bismuth tetratitanate (Bi2Ti4O11) (C2/m) by GGA-PBEsol -> computed widest gap near the Fermi level 2.074 eV, computed gap between filled and empty levels 2.074 eV; vs observed: Bi2Ti4O11 (monoclinic, C2/c): optical gap 3.24 eV (powder, UV-Vis diffuse reflectance)
HfGe2Si3N8 (C2), neutral vacant silicon site (Va(Si)) (site 1 of 2), calculated in a cell of 28 atoms by r²SCAN -> computed widest gap near the Fermi level 1.344 eV, computed gap between filled and empty levels 0.994 eV
HfSiC2 (P3m1), antimony incorporated on the silicon sublattice (Sb(Si)) (site 2 of 2), 1 out of 8 by revPBE -> computed widest gap near the Fermi level 0.843 eV, computed gap between filled and empty levels 0.000 eV
Sc2In2GaN5 (R3m), neutral nitrogen self-interstitial (N(i)), calculated in a cell of 30 atoms by PBE0 -> computed widest gap near the Fermi level 1.280 eV, computed gap between filled and empty levels 0.000 eV, net spin moment of the cell 1 μB, largest spin moment on one atom 0.176 μB